Computed values

Crystal & Space group & Method & Result \\
\hline
rubidium strontium osmium oxide RbSr$_2$OsO$_5$ & #71 & r2SCAN shifted to the HSE06 gap & refractive index at long wavelengths 2.15; electronic permittivity 4.64; refractive index at 589 nm 2.35; birefringence at long wavelengths 0.337; birefringence at 589 nm 0.643; onset of direct absorption at 1 per μm 2.68 eV \\
Ti-Pt compound TiPt$_7$ & #139 & r2SCAN & colour CIELAB (L*) 86; colour CIELAB (a*) 0.00; colour CIELAB (b*) 4; colour CIELAB (C*) 4 \\
Zr-Pd-Al compound ZrPd$_8$Al$_2$ & #12 & r2SCAN & volume 15.2 Å³ per atom \\
cesium sodium cobalt chloride CsNaCoCl$_4$ & #11 & r2SCAN+U+rVV10 & nearest neighbours (Co–Cl) 2.24 Å; nearest neighbours (Na–Cl) 2.71 Å; nearest neighbours (Cs–Cl) 3.29 Å \\